First-principles data

| Formula | Space group | Case | Theory | Remark | Result |
|---|---|---|---|---|---|
| NiAl (nickel monoaluminide) | Pm-3m | freestanding (110) thin film (t = 1.82 nm), 9 atomic layers thick, top surface covered by an ordered hydrogen overlayer at 8.6 atoms nm⁻², T = 300 K, current ∥ [001] | PBEsol on rescaled r²SCAN geometries | not checked against measurements | ballistic conductance per width 18.7 G₀/nm; ballistic conductance per cross-sectional area 0.797 ×10¹⁵ S/m²; ratio to the bulk's ballistic conductance per area 0.802; ratio to the bulk's conductivity (at the same constant relaxation time) 0.626; ratio to the clean film's ballistic conductance (along the same crystal direction) 0.795 |
| Ir | Fm-3m | free-standing 1.11 nm thick (111) film, 5 atomic layers, with 7.8 N atoms/nm² adsorbed in an ordered layer on the top face, 300 K, current along [1-21] | PBEsol on rescaled r²SCAN geometries | not checked against measurements | ballistic conductance per width (Fermi level shifted by -0.2 eV) 20.0 G₀/nm; ballistic conductance per width (Fermi level shifted by -0.1 eV) 21.1 G₀/nm; ballistic conductance per width (Fermi level shifted by +0.1 eV) 19.6 G₀/nm; ballistic conductance per width (Fermi level shifted by +0.2 eV) 20.2 G₀/nm |
| CoSi₂ (cobalt disilicide) | Fm-3m | freestanding (111) thin film (t = 0.82 nm), 8 atomic planes, both surfaces truncated at the Si plane 1.53 Å above the next Si plane, current in the [10-1] direction at 300 K | RPBE on rescaled r²SCAN geometries | not checked against measurements | ballistic conductance per width 6.21 G₀/nm; ballistic conductance per cross-sectional area 0.581 ×10¹⁵ S/m²; ratio to the bulk's ballistic conductance per area 0.742; ratio to the bulk's conductivity (at the same constant relaxation time) 0.668 |
| Mo (molybdenum) | Im-3m | freestanding (100) thin film (t = 0.63 nm), 4 atomic layers thick, top surface covered by an ordered chlorine overlayer at 10.1 atoms nm⁻², T = 300 K, current ∥ [001] | PBEsol on rescaled r²SCAN geometries | not checked against measurements; the adsorbed atoms are so close that they probably repel and overlap | ballistic conductance per width 4.92 G₀/nm; ballistic conductance per cross-sectional area 0.609 ×10¹⁵ S/m²; ratio to the bulk's ballistic conductance per area 0.464; ratio to the bulk's conductivity (at the same constant relaxation time) 0.265 |